Calculated properties

Within r²SCAN, MgAg2SiS4 in I-4, no. 82 is found to have a direction-averaged hole mass mh (harmonic mean) of 1.113 mₑ.

Sr5MgSe6 in C2/m was studied in r²SCAN, where its direction-averaged hole mass mh (harmonic mean) equals 0.460 mₑ and its maximum zone-centre phonon frequency ω_max of the modelled cell equals 187.4 1/cm.